Simulation summary

Si on Ga's site with added H near the interface of Al2O3 on GaN(0001) (Ga-face GaN(0001)/Al2O3, interface no. 1, 0.9 Å on the GaN side) was studied in DFT-HSE06 (remark: one site in one model; one charge is only metastable; the passivant doesn't stay bonded at the defect; this method missed its lab check), where its Fermi level position above the GaN VBM where the stable charge state changes between +2 and +1 equals 4.25 eV.
the elementary step CH3C(O)CHCCCH* + O* → CH2C(O)CHCCCH* + OH* on Rh(100) was studied in harmonic transition-state theory on r²SCAN+rVV10//rev-vdW-DF2 (remark: the same calculation in rev-vdW-DF2 missed its lab check on barriers), where its log₁₀(k_1/s⁻¹), forward step, per site with θ = 1 for each adsorbed reactant, T = 200 °C equals 3.9, its log₁₀(k_1/s⁻¹), forward step, per site with θ = 1 for each adsorbed reactant, T = 300 °C equals 5.3, its log₁₀(k_1/s⁻¹), forward step, per site with θ = 1 for each adsorbed reactant, T = 400 °C equals 6.3 and its log10 of the reverse rate constant in s⁻¹ at 300 °C, per site at unit coverages equals 3.8.
Within r²SCAN on HSE06 geometries, Sr on Hf's site next to Sr on Hf's site in HfO2 (space group Pca21) (charge -1, spin 1/2, about C1 symmetry, nucleus: O with 1 O at 2.06 Å, 2 Hf at 2.09 to 2.10 Å and 1 Sr at 2.33 Å, with the most spin) (remark: the electron may be partly the host's own; in a test radical the isotropic part was over 25% off the all-electron value) is found to have a ¹⁷O A_iso of -88.0 MHz and an anisotropic part b of the ¹⁷O hyperfine interaction (A∥ = a_iso + 2b) of -93.1 MHz.
Within r²SCAN+rVV10//rev-vdW-DF2, Si2H6* → SiH3SiH2* + H* on NiSi(111), Ni/Si termination, 1.9 OCH(CH3)CH2NMe2 per nm² precoverage (1.54 nm² cell, dmap: 1-dimethylamino-2-propoxide) (remark: not checked against measurements; an adsorbed state may be short-lived; the layer rearranges into a lower form than its reference; the layer has a lower arrangement that the search missed) is found to have a reaction energy for separately adsorbed reactants and products of -1.15 eV.
Within TASK, V_O with 2 added H near the a-Al2O3/a-SiO2 interface (at a depth of 2.6 Å in amorphous Al2O3 from interface 1) (remark: one site in one model; one charge is only metastable; the passivant doesn't stay bonded at the defect; includes a wider rearrangement of the stack; the same calculation in HSE06 missed its lab check) is found to have a trap energy E_T − E_V for the +3/+2 transition, with respect to the a-Al2O3 valence band of -1.37 eV.
A surface Pd atom (bonded to 9 Pd, and to Cl of the adsorbate; level with the adsorbate-free surface's top heavy atom; one of 2 alike) beside intact adsorbed MoO2Cl2 on bare Pd(111) (coverage 0.95 per nm²) was studied in r²SCAN ΔSCF on r²SCAN+rVV10 geometries (remark: its lab check passed, but had no case like this; at best metastable, as a reacted form is lower), where its Pd 3d5/2 core-level binding energy relative to E_F (calibrated against one experimental peak) equals 335.20 eV, its Pd 3d5/2 core-level shift with respect to the substrate line equals 0.11 eV, its initial-state part of BE(Pd 3d5/2) − BE(substrate Pd 3d5/2) equals 0.01 eV and its screening component of the substrate-referenced palladium 3d5/2 binding-energy shift equals 0.10 eV.
Within optB88-vdW//rev-vdW-DF2, CH3Cl* → CH3* + Cl* on the Si-terminated Mo5Si3(110) surface (remark: the same calculation in rev-vdW-DF2 missed its lab check) is found to have a forward barrier E_a,fwd, referenced to the adsorbed reactant of 0.32 eV and an E_TS relative to the gas-phase reactant of -0.14 eV.
An As dopant on an O site (As_O) in m-zirconium(IV) oxide (4-coordinate O site, mean O–Zr bond length 2.21 Å, spin-only moments 0 μB (charge +5) and 1 μB (charge +4), charge +5 in a higher-lying local minimum) was studied in DFT-HSE06 (remark: it has rearranged away from the named sites; one charge is never the lowest (negative U); an unsure charge correction; such values missed their lab check), where its energy released on relaxing charge state +5 from the equilibrium geometry of charge state +4 to its own equals 1.63 eV and its energy released on relaxing charge state +4 from the equilibrium geometry of charge state +5 to its own equals 2.66 eV.
An Ir dopant on an Al site (Ir_Al) in ordered Sc0.125Al0.875N (space group Cm, No. 8) (chemically ordered alloy, 2a site, 4 N neighbors, mean bond length 1.91 Å) was studied in DD-RSH-CAM, where its minimum Ir–N interatomic distance in charge state +3 equals 1.85 Å, its Ir dopant offset from the lattice site at q = +3 equals 0.28 Å, its minimum Ir–N interatomic distance in charge state +2 equals 1.87 Å, its Ir dopant offset from the lattice site at q = +2 equals 0.36 Å, its minimum Ir–N interatomic distance in charge state +1 equals 1.96 Å and its Ir dopant offset from the lattice site at q = +1 equals 0.36 Å.
Within LAK ΔSCF on r²SCAN geometries, an O atom (of a hydroxyl; neighbours Zn at 1.98 Å (which has 4 O), In at 2.23 Å (6 O); H at 0.980 Å; 0.98 Å from the defect) at interstitial H (charge -1; as a hydroxyl; nearest metals Zn at 2.4 Å, Zn at 2.5 Å, In at 2.7 Å, In at 3.0 Å and Zn at 3.1 Å) in amorphous In-Ga-Zn oxide (In:Ga:Zn = 5:1:3) (remark: a learned potential made the glass; it may ionize in a larger cell; metals trap two of the electrons, and in HSE06 such forms are almost never as stable as charge +1; without the cell's charged background, about 0.2 eV higher per unit of positive charge) is found to have an O 1s core-level binding energy shift relative to the O average in the defect-free film of 0.64 eV.
The recoil ejection of O from the surface of bare bixbyite Y2O3(111) (kick 25° from the outward normal at a random open azimuth to the outermost O, which has 3 O-Y bonds to the surface, 1.94 nm² cell at 0 K, single trajectory after a 12.43 eV recoil) was studied in r²SCAN molecular dynamics, where its change in potential energy ΔU at t = 5.22 fs equals 1.26 eV, its change in potential energy ΔU at t = 10.07 fs equals 3.34 eV, its change in potential energy ΔU at t = 15.52 fs equals 5.35 eV, its change in potential energy ΔU at t = 22.82 fs equals 6.71 eV, its change in potential energy ΔU at t = 30.88 fs equals 7.47 eV and its change in potential energy ΔU at t = 40.75 fs equals 7.92 eV.
the reaction H2* + Cl* → HCl* + H* on Al-terminated RuAl(100) precovered with 5.6 Cl per nm² (1.07 nm² cell) was studied in rev-vdW-DF2 (remark: this method missed its lab check on clean surfaces' barriers; the search may have missed a lower arrangement of the layer; it binds differently on the clean surface; the clean surface's value is doubtful), where its change in transition-state energy from the clean surface, with both energies relative to the gas equals 0.05 eV.
[Pt(SO4)(OH)2(H2O)3](aq) (octahedral, singlet, ligand bound by 1 sulfuryl O; ligand, in any protonation state: sulfate) was studied in ωB97M-V/SMD//B3LYP-D4 with no outer waters, where its Pt–ligand sulphuryl O Wiberg bond index equals 0.49, its lowest Wiberg index between platinum and a hydroxo ligand equals 0.61, its largest Wiberg index between platinum and any coordinated OH⁻ equals 0.62, its smallest Wiberg bond order among the Pt–OH2 bonds equals 0.29 and its highest WBI among the Pt–H2O bonds equals 0.34.
Within transition-state theory on HSE06-D3(BJ)//r²SCAN+rVV10, the ligand transfer F* + GeCl4 → Cl* + GeFCl3, which hands Cl to a top Si atom (originally bonded to 3 O and 1 F) on a-SiO2 with 4.1 F/nm² (in-plane supercell area: 1.45 nm2) (remark: r2SCAN+rVV10 missed its lab check on barriers; one patch of a glass that a learned potential made; the surface is metastable, as it has a lower form) is found to have a common logarithm of the reaction frequency per free site in s⁻¹ at 150 °C, gas supplied at 1 Torr of -17.9, a common logarithm of the reaction frequency per free site in s⁻¹ at 250 °C, gas supplied at 1 Torr of -14.3, a common logarithm of the reaction frequency per free site in s⁻¹ at 350 °C, gas supplied at 1 Torr of -11.8, a log10(k/s⁻¹) from the adsorbed state at 150 °C of -13.9, a log10(k/s⁻¹) from the adsorbed state at 250 °C of -9.0 and a log10(k/s⁻¹) from the adsorbed state at 350 °C of -5.6.
A Mn–vacancy defect pair (Mn_Ga–V_N) in hexagonal gallium mononitride (charge 0, spin 5/2, about Cs symmetry, nucleus: Ga with 4 N at 1.92 to 1.96 Å, 3.29 Å from the atom with the most spin, mean of 2 alike) was studied in DFT-HSE06, where its C_Q(⁶⁹Ga) equals -7.96 MHz, its quadrupolar asymmetry parameter η_Q equals 0.26, its net unpaired spin inside the atomic Voronoi polyhedron equals 0.007 electrons, its s-orbital spin population in the atom's PAW sphere equals 0.003 electrons, its net p-electron spin within the atom's projector augmented-wave sphere equals 0.003 electrons and its integrated d spin density inside the atomic PAW sphere equals 0.002 electrons.
Within PBEsol ΔSCF on r²SCAN+rVV10 geometries, a surface Cu atom (bonded to 8 Cu, and to 2 C and Co of the adsorbate; 0.1 Å above the adsorbate-free surface's top heavy atom) beside the adsorbed product of the step CoCp(CO)2 → Co(C5H5)(CO)* + CO* on bare Cu(100) (coverage 0.99 per nm²) (remark: its lab check passed, but had no case like this; the product may have lower forms) is found to have a Cu 2p3/2 core-level binding energy relative to E_F (calibrated against one experimental peak) of 932.73 eV and a Cu 2p3/2 core-level shift with respect to the substrate line of -0.08 eV.
OH on S's site in free-standing monolayer MoSSe (Janus 2H) was studied in DFT-HSE06, where its stable charge state at midgap Fermi level equals 1 e, its maximum stable defect charge q_max equals 1 e and its lowest accessible stable charge state q equals 0.00 e.
A W dopant on an Al site (W_Al) in 2H-aluminium nitride (charge +2, spin 1/2, about Cs symmetry, nucleus: Al with 4 N at 1.86 to 1.95 Å, 3.21 Å from the atom with the most spin, mean of 2 alike) was studied in r²SCAN on HSE06 geometries (remark: the isotropic part lacks core polarization), where its ²⁷Al Fermi contact coupling A_iso equals 9.87 MHz and its ²⁷Al anisotropic hyperfine constant b (A∥ = a + 2b) equals 1.09 MHz.
Se-doped 3C-SiC (F-43m) with 3.12% of the Si sites substituted (1.5×10²¹ cm⁻³) (ordered doping, neutral -43m-symmetry centers, lattice parameters constrained to undoped r2SCAN values, excluding spin-orbit coupling) was studied in HSE06 on r²SCAN geometries (remark: this method missed its lab check; another form is close in energy, and other methods may prefer it), where its theoretical ΔE_g (undoped host, same electron density, jellium background) equals -0.103 eV, its electron effective mass from the plasma frequency (undoped host in jellium, same n) equals 0.393 m_e and its unscreened ω_p of the jellium-compensated pristine host at equal electron concentration equals 3.25 eV.
the bond scission of adsorbed SiF4 that gives SiF3* and F* on iridium (100) was studied in harmonic transition-state theory on rev-vdW-DF2 (remark: this method missed its lab check on barriers), where its log10 of the rate constant of the forward reaction in s⁻¹ at 200 °C equals 3.1, its log10 of the rate constant of the forward reaction in s⁻¹ at 300 °C equals 4.6, its log10 of the rate constant of the forward reaction in s⁻¹ at 400 °C equals 5.7, its log10 of the reverse rate constant in s⁻¹ at 300 °C, per site at unit coverages equals 6.4 and its reactive sticking coefficient at 300 °C (log10) equals -8.7.
Within rev-vdW-DF2, COOH on C6H6-precovered Mo(110) (1.7 C6H6/nm²) (periodic surface cell of 1.75 square nanometres) is found to have a shortest adsorbate-to-substrate O–Mo bond distance of 2.18 Å, a shortest adsorbate-to-substrate C–Mo bond distance of 2.12 Å, a r_max(O–C), adsorbate-internal bonds of 1.37 Å and an intramolecular O–H bond length of the adsorbed species of 0.98 Å.
The reaction P=O + HCl → P(Cl)-OH of one molecule with one P=O bond in borophosphosilicate glass with three B and two P to 14 Si (modelled as Si28B6P4O75) (at one 1.45 Å bond picked for a low transition state and for a low product, with the attacked P bonded to 4 O, and the double bond's O to 1 P) was studied in rev-vdW-DF2 on r²SCAN+rVV10 geometries (remark: not checked against measurements; the glass is a bond-switching model), where its pre-reactive complex energy relative to the separated reactants (free molecule and empty glass) equals -0.49 eV.
Within DFT-r2SCAN, a Ga atom (bonded to 5 O; 3.63 Å from the defect) at interstitial H (charge +1; as a hydroxyl; nearest metals Ga at 2.3 Å, Ga at 2.4 Å, Ga at 2.7 Å, Ga at 2.7 Å and Ga at 3.0 Å) in Ga2O3 (amorphous) (remark: not checked against measurements; a learned potential made the glass; without the cell's charged background, about 0.2 eV higher per unit of positive charge; with the core hole its sign may differ) is found to have a Ga 1s binding energy shift in the initial-state approximation, relative to the Ga mean in the pristine film of 0.02 eV and a Ga 1s binding energy shift in the initial-state approximation, relative to the same atom without the defect of 0.14 eV.
A Zn atom (bonded to 4 O; 3.36 Å from the defect) (the lower in coupling of 2 such) at an O vacancy holding one H (charge +1; as H on metal; the missing O was bonded to 1 Ga and 3 Zn; nearest metals Ga at 1.7 Å, Zn at 2.2 Å, Zn at 2.3 Å, Zn at 2.6 Å and Zn at 3.4 Å) in amorphous Ga-Zn oxide (Ga:Zn = 1:2) was studied in LAK on r²SCAN geometries (remark: such values missed their lab check; a learned potential made the glass), where its ⁶⁷Zn quadrupole coupling C_Q (eQV_zz/h) equals -14.4 MHz.
An O atom (bonded to 2 Ga and 2 Zn; 3.35 Å from the defect) at an O vacancy holding one H (charge +1; as H on metal; the missing O was bonded to 2 Ga and 1 Zn; nearest metals Ga at 1.6 Å, Ga at 2.0 Å, Zn at 2.5 Å, Zn at 3.1 Å and Zn at 3.3 Å) in amorphous gallium zinc oxide with an atomic Ga:Zn ratio of 1:1 was studied in LAK on r²SCAN geometries (remark: such values missed their lab check; a learned potential made the glass), where its NQCC C_Q for ¹⁷O equals 3.68 MHz.
an isolated neutral Fe–Zr atom pair (head-on impact, CM-frame energies, lowest electronic state obtained) was studied in scalar-relativistic CCSD(T) (remark: not checked against measurements; a point of its curve is missing; less sure, as one determinant describes the pair poorly), where its distance of closest approach at 3 eV equals 1.475 Å and its distance of closest approach at 10 eV equals 1.357 Å.
Within ωB97M-V/SMD//B3LYP-D4, H2O2/NH3 oxidation of the Ge-H bond in the SiGe cluster model Ge(SiH3)3-H, in water (one-step oxidation mechanism, with 3 additional explicit waters, etchant as a preformed complex at 1 M) (remark: this method missed its lab check) is found to have a Gibbs energy change ΔG for forming the prereaction complex from the separated reactants at 25 °C of 28.6 kJ/mol and a Gibbs free energy of the product complex relative to the separated reactants at 25 °C of -321.3 kJ/mol.
gaseous COI2 (name: diiodooxocarbon) was studied in G0W0@ωB97X-D3(BJ)//ωB97X-D3(BJ) (remark: not checked against measurements), where its electron binding energy of occupied level 9, numbered downward from the highest with degenerate levels taken together equals 22.1 eV, its electron binding energy of occupied level 10, numbered downward from the highest with degenerate levels taken together equals 23.3 eV and its electron binding energy of occupied level 11, numbered downward from the highest with degenerate levels taken together equals 34.1 eV.
A Zn atom (neighbours O at 1.91, 2.01 and 2.13 Å; H at 1.63 Å; nearest metal Zn at 2.69 Å; 1.63 Å from the defect) at an O vacancy holding one H (charge -1; as H on metal; the missing O was bonded to 1 Ga and 2 Zn; nearest metals Ga at 1.5 Å, Zn at 1.5 Å, Zn at 1.9 Å, Zn at 3.1 Å and Zn at 3.2 Å) in amorphous gallium zinc oxide with an atomic Ga:Zn ratio of 1:5 was studied in DFT-r2SCAN (remark: such values missed their lab check; a learned potential made the glass; it may ionize in a larger cell; metals trap two of the electrons, and in HSE06 such forms are almost never as stable as charge +1), where its ⁶⁷Zn quadrupole coupling C_Q (eQV_zz/h) equals 25.3 MHz and its η_Q equals 0.51.
Within harmonic transition-state theory on rev-vdW-DF2, the reaction CoCp2* → Co(Cp)* + (Cp)* on Co/Si-terminated CoSi(100) precovered with 5.1 CH3 per nm² (periodic surface cell of 1.56 square nanometres) (remark: this method missed its lab check on clean surfaces' barriers; a lower path may have been missed; DFT didn't follow the whole path; may be too fast, as any rise to the separated fragments isn't counted) is found to have a log10 of the rate constant of the forward reaction in s⁻¹ at 200 °C of -7.3, a log10 of the rate constant of the forward reaction in s⁻¹ at 300 °C of -3.7, a log10 of the rate constant of the forward reaction in s⁻¹ at 400 °C of -1.1 and a log10(reaction probability per collision from the gas) at 300 °C, site blocking by the layer ignored of -15.6.
The reaction O-H* + Pt(MeCp)Me3 → O-Pt(MeCp)Me2* + CH4 (first ligand exchange) on hydroxylated α-Al2O3(0001), with 15.3 bridging OH per nm² (computational cell spanning 1.37 nm^2) was studied in RPBE//r²SCAN+rVV10 (remark: r2SCAN+rVV10 missed its lab check on barriers), where its reaction barrier with respect to the adsorbed initial state equals 2.94 eV, its ΔE‡ relative to separated reactants equals 3.22 eV, its reverse energy barrier from the product state before desorption equals 1.97 eV and its overall kinetic barrier (largest E_later − E_earlier over all pairs of states, counting desorption) equals 3.22 eV.
Within rev-vdW-DF2, subsurface interstitial B under the Si/Ti-terminated Ti5Si3(0001) surface (2.1 B atoms/nm², most stable site up to 2.15 Å deep) is found to have a lowest of three vibrational eigenfrequencies with only the B atom free to move of 532 1/cm, a wavenumber ν̃ of the second highest of three localised boron vibrations in a static lattice of 583 1/cm and a ν_max(B) (highest of 3 modes, fixed host) of 586 1/cm.